Calculations on the HF-induced Ge-Ge cleavage of the SiGe model cluster Ge(SiH3)2(OH)-GeH3 in water (3 additional explicit water molecules, 1 M etchant, direct pathway without an adduct, not the lowest path found) with ωB97M-V/SMD//B3LYP-D4 (remark: this method missed its lab check; ωB97M-V's barriers for Ge and SiGe are far above those from measured etch rates) yield an effective activation Gibbs energy at 25 °C (maximum rise above the lowest preceding minimum, reactants included) of 140.3 kJ/mol.

Calculations on the aqueous cleavage of the Si-Si bond of Si(OH)-Si under the dimer of a nine-atom cage cut from Si(100) and capped with H (a cluster model of silicon) by water (3 further explicit waters, in pure water, an alternative to the lowest path found, associative path) with r2SCAN-D4/SMD//B3LYP-D4 (remark: this method missed its lab check) yield an effective activation Gibbs energy at 25 °C (maximum rise above the lowest preceding minimum, reactants included) of 86.5 kJ/mol.